compound & system & functional & remark & thermodynamically stable charge state with E$_F$ at the valence band maximum of amorphous La$_2$O$_3$ [e] & stable charge state at the CBM of amorphous La$_2$O$_3$ [e] \\
\hline
V_O with 2 added F near the a-La$_2$O$_3$/a-SiO$_2$ interface & at a depth of 1.8 Å in amorphous La$_2$O$_3$ from interface 1 & TASK & one site in one model; shallow levels aren't counted; includes a wider rearrangement of the stack & 2 & 0.00 \\
oxygen vacancy near the a-La$_2$O$_3$/a-HfO$_2$ interface & z = 5.7 Å into a-La$_2$O$_3$ (z = 0 at interface 1), bonding neighbors: 4 La & HISS & one site in one model; shallow levels aren't counted; the defect moves or rebonds away from this site; includes a wider rearrangement of the stack; a charge that is stable in HSE06 wasn't tried in r2SCAN; a lower structure may be missing & 2 & -2 \\